Calculated properties

[DFT-r2SCAN] GeSi₂O₆ [No. 21], (001) biaxial strain, ε = +1.6%: longest distance from Si to its first shell of neighbours = 1.616 Å, strain normal to the (001) plane = -2.012 %
[DFT-r2SCAN] Pt₆Pd₂Si [No. 71], uniaxial strain ε = -1.5% along [010]: longest distance from Si to its first shell of neighbours = 2.732 Å, mean transverse strain = 0.563 %
[DFT-r2SCAN] ordered ScNbFeSi₀.₅Ge₁.₅ [No. 8], (100) biaxial strain, ε = +1.5%: longest distance from Si to its first shell of neighbours = 2.791 Å, strain normal to the (100) plane = -1.109 %
[DFT-r2SCAN] Ni₂PtTiSi₄ [No. 6], uniaxial strain ε = -1% along [001]: longest distance from Si to its first shell of neighbours = 2.647 Å, mean transverse strain = 0.362 %
[DFT-r2SCAN] Si₆CSn₄Ge [No. 1], under 2 GPa: longest distance from Si to its first shell of neighbours = 2.630 Å, change in volume = -2.409 %
[DFT-HSE06] orthorhombic antiperovskite Ca₃SiO [No. 62], uniaxial strain ε = -0.75% along [100]: longest distance from Si to its first shell of neighbours = 3.585 Å, mean transverse strain = 0.120 %
[DFT-HSE06] Bi₂Si₂O₇ [No. 12], (001) biaxial strain, ε = +1%: longest distance from Si to its first shell of neighbours = 1.648 Å, strain normal to the (001) plane = -1.224 %
[DFT-r2SCAN] ordered YAuSi₀.₂₅Ge₀.₇₅ [No. 8], (010) biaxial strain, ε = +2.4%: longest distance from Si to its first shell of neighbours = 2.531 Å, strain normal to the (010) plane = -1.924 %
[DFT-r2SCAN] Ag₅Si [No. 38], uniaxial strain ε = +1% along [100]: longest distance from Si to its first shell of neighbours = 2.892 Å, mean transverse strain = -0.360 %
[DFT-r2SCAN] HgAg₂SiSe₂Te₂ [No. 6], uniaxial strain ε = -1.2% along [001]: longest distance from Si to its first shell of neighbours = 2.558 Å, mean transverse strain = 0.431 %
[DFT-r2SCAN] PdZrSi [No. 62], under 4 GPa: longest distance from Si to its first shell of neighbours = 2.814 Å, change in volume = -2.205 %
[DFT-r2SCAN] SiO2 [P212121], +2% biaxial strain in the (010) plane: longest distance from Si to its first shell of neighbours = 1.613 Å